{"formula": "Ga2NP", "sg": "Pmn21", "xc": "PBEsol", "remark": "doubtful", "θ_D from elastic constants [K]": 480.8}
{"formula": "Tl2Ti2AsPSe10", "sg": "Cm", "xc": "HSE06", "calculated energy band gap [eV]": 1.26}
{"formula": "InGa3N4", "sg": "P3m1", "case": "neutral N vacancy (site 1 of 4), 32-atom cell, from the pure elements", "xc": "PET-OMat-S (machine-learned potential)", "formation energy E_f [eV]": 0.75}
{"formula": "ordered Cd0.8Zn0.2Se", "sg": "I-4m2", "case": "substitutional P impurity at the Se site (P_Se) (site 1 of 3), 10% P doping", "xc": "HSE06", "remark": "doubtful: the k-mesh, or the interpolation on it, may be too coarse", "calculated largest gap near E_F [eV]": 1.347, "total spin magnetic moment of the cell [μ_B]": 0.000, "largest on-site spin moment [μ_B]": 0.000}
{"formula": "InGa2P3", "sg": "Cm", "xc": "PBEsol", "lattice parameter a [Å]": 6.840, "lattice constant b [Å]": 11.83, "lattice parameter c [Å]": 3.939}
{"formula": "Ta3CN2", "sg": "Amm2", "case": "(010) surface plane, 9.0 Å thin film", "xc": "WC", "remark": "doubtful: it includes the strain energy of another functional's geometry", "E_surf [J/m²]": 3.88}
{"formula": "MnSnGe", "sg": "P4/nmm", "case": "(100) surface, 10.8 Å film", "xc": "WC", "remark": "not the ground state", "electronic DOS in a window of about ±0.2 eV centered on the Fermi energy [states/eV per atom]": 0.642, "DOS spin polarization near E_F [%]": -26.58, "largest on-site spin moment [μ_B]": 3.149}
{"formula": "HfZrTiN3", "sg": "P3m1", "case": "neutral Hf vacancy (V_Hf), 24-atom supercell, referenced to the pure elements", "xc": "PET-OMAD-S (machine-learned potential)", "formation energy E_f [eV]": 3.32}
{"formula": "SrCaZr2Nb4O16", "sg": "C2", "xc": "WC", "remark": "doubtful: it includes the strain energy of another functional's geometry", "ΔH_mix relative to CaZrNb2O8 (C2) and SrZrNb2O8 (C2) [meV/atom]": 1.357}
{"formula": "alpha-quartz SiO2", "sg": "P3221", "case": "(0001) surface, 5.5 Å film", "xc": "HSE06@PBE", "electron affinity [eV]": 4.21, "measured": "SiO2 (amorphous): electron affinity 0.9 eV (300 K, approximate)"}
{"formula": "ordered RuGa0.5Al0.5", "sg": "P4/mmm", "case": "(110) surface plane, 4.2 Å thin film", "xc": "PBEsol", "calculated energy band gap [eV]": 0.00}
{"formula": "GeSi4C", "sg": "P3m1", "case": "substitutional P impurity at the Ge site (P_Ge), 1 in every 4 substituted", "xc": "optB88-vdW", "remark": "doubtful: it includes the strain energy of another functional's geometry", "substitution energy [eV]": 1.04}
{"formula": "Fe2SbAsS2", "sg": "P21", "xc": "PBEsol", "remark": "doubtful", "hole conductivity effective mass (directional harmonic mean) [mₑ]": 1.118}
{"formula": "Pb3S2Se", "sg": "P-3m1", "xc": "HSE06", "calculated lowest direct bandgap [eV]": 0.909}
{"formula": "ordered Mo0.5W0.5S2", "sg": "P-6m2", "case": "substitutional Al impurity at the W site (Al_W), doped at 1 in 4, biaxially strained by +1.6% in the (0001) plane", "xc": "rev-vdW-DF2", "substitution energy [eV]": 2.71}
{"formula": "TiVCo2Si2", "sg": "Pmn21", "case": "neutral Si-on-Co antisite (site 2 of 2), 24-atom cell", "xc": "PBEsol", "electronic DOS in a window of about ±0.4 eV centered on the Fermi energy [states/eV per atom]": 0.735}
{"formula": "W2Mo2Se7Te", "sg": "P3m1", "case": "neutral H interstitial, 36-atom cell", "xc": "vdW-DF-C09", "calculated largest gap near E_F [eV]": 0.324, "calculated E_gap (HOMO-LUMO) [eV]": 0.000}
{"formula": "Zr3Ti2N5", "sg": "C2/m", "case": "(100) surface, 7.1 Å film", "xc": "PBEsol", "WF [eV]": 2.88}
{"formula": "2H-copper indium oxide", "sg": "P63/mmc", "case": "(11-20) surface plane, 8.4 Å thin film", "xc": "LDA", "electron affinity [eV]": 4.85}
{"formula": "rhodium germanide", "case": "(100) thin film, ~9 Å thick, outermost Ge replaced by Sb", "xc": "PBEsol", "WF [eV]": 4.51}
{"formula": "alpha-LiBi", "case": "(110) surface plane, 9.4 Å thin film", "xc": "PBEsol", "mean nearest-neighbour (NN) spacing [Å]": 3.029, "extent of the slab's atomic coordinates along the surface normal [Å]": 6.877, "shortest interatomic contact [Å]": 3.001}
{"formula": "Fe2CoNi", "sg": "I-4m2", "xc": "MACE-MPA-0 (machine-learned potential)", "Voigt–Reuss–Hill shear modulus [GPa]": 40.63, "Hill-averaged Young's modulus [GPa]": 112.9, "elastic stiffness constant C11 [GPa]": 186.2, "elastic stiffness constant C12 [GPa]": 185.6, "elastic stiffness constant C13 [GPa]": 136.9, "elastic stiffness constant C33 [GPa]": 234.4}
{"formula": "ordered Hf0.5Ti0.5N", "sg": "P4/mmm", "case": "substitutional C impurity at the N site (C_N) (next to 2 Hf and 4 Ti), 1 in every 16 substituted", "xc": "SevenNet-0 (machine-learned potential)", "substitution energy [eV]": 1.22}
{"formula": "chalcopyrite zinc germanium arsenide", "case": "substitutional Ag impurity at the Zn site (Ag_Zn), 25% Ag-doped, under +3% (001) epitaxial strain", "xc": "PBEsol", "lattice parameter a [Å]": 5.829, "lattice parameter c [Å]": 10.92, "average nearest-neighbor distance at the 4-coordinate dopant site [Å]": 2.509, "relative variation of the volume per atom [%]": 0.444}